| Compound | Space group | System | Theory | Remark | Result |
|---|---|---|---|---|---|
| HfTi₂N (hafnium titanium nitride) | Cmmm, orthorhombic | Pb_Ti, 1 in 18 | HSEsol | - | D(E) averaged from about 0.4 eV below to about 0.4 eV above EF 0.374 states/eV per atom |
| NbGaF₆ (niobium gallium fluoride) | P312, trigonal | W_Nb, 1 in 6 | PBEsol | - | a 5.609 Å; c-axis lattice parameter 5.453 Å; avg. dopant–NN distance (6 neighbors) 1.900 Å; relative variation of the volume per atom -0.255 % |
| CdHgZn₂TeSe₃ | Pm, monoclinic | - | PBEsol | - | atomic volume 27 Å^3/atom |
| GeNb₂SiSb₂ | P4̄m2, tetragonal | Geᵢ×, 24-atom cell, from the pure elements | HSE06 | doubtful: it includes the strain energy of another functional's geometry | formation energy 5.4 eV |
| MgIn₂SnO₆ (magnesium indium tin oxide) | R3, rhombohedral | - | LDA | - | computed largest energy gap near the Fermi level 1.772 eV; computed energy of the lowest unoccupied state relative to the highest occupied state 1.772 eV |
| Hf₄SSe₆Te | Cm, monoclinic | two-dimensional crystal, 1 layer | vdW-DF2 | doubtful: it includes the strain energy of another functional's geometry | heat of formation -1.2 eV atom⁻¹ |
| BaGdAuSe₃ (barium gadolinium gold selenide) | Cmcm, orthorhombic | Vac_Au×, 36-atom cell | HISS | - | net magnetic moment of the simulation cell (spin only) 41 Bohr magnetons; maximum local spin moment 7.023 Bohr magnetons |
| In₃Ga₂AlN₆ (indium gallium aluminum nitride) | P2, monoclinic | P_N (next to 2 Ga and 2 In), 1 in 12 | HSE06 | - | computed largest energy gap near the Fermi level 1.292 eV; computed energy of the lowest unoccupied state relative to the highest occupied state 1.292 eV |